Simulation summary

r2SCAN+U predicts that Sr2CoMoO6 (Fm-3m) has a magnetization M of 0.0 μ_B/atom.
r²SCAN gives HfNO2Y (P1, no. 1) a magnetization M of 0.0 μ_B/atom.
r²SCAN predicts that CuInS4Si (I-4, no. 82) has a magnetization M of 0.0 μ_B/atom.
GGA-PBE predicts that AcAsTe (Pnma) has a magnetization M of 0.0 μ_B/atom.
r²SCAN gives AuInLa2 (P4/mmm, no. 123) a magnetization M of 0.0 μ_B/atom.
r²SCAN predicts that AlP (I-43d) has a magnetization M of 0.0 μ_B/atom.
r2SCAN+rVV10 gives KAu3Se2 (P-3m1) a magnetization M of 0.0 μ_B/atom.
r²SCAN predicts that AuSiTh (P63/mmc, no. 194) has a magnetization M of 0.0 μ_B/atom.
r2SCAN0 gives Mg2BeF6 (P312) a magnetization M of 0.0 μ_B/atom.
r2SCAN+U+rVV10 predicts that Br2FMo (Cmcm, no. 63) has a magnetization M of 0.0 μ_B/atom.
r²SCAN predicts that CuPdSe2 (Pmna) has a magnetization M of 0.0 μ_B/atom.
r²SCAN predicts that Co3SiTi2 (R-3m, no. 166) has a magnetization M of 0.0 μ_B/atom.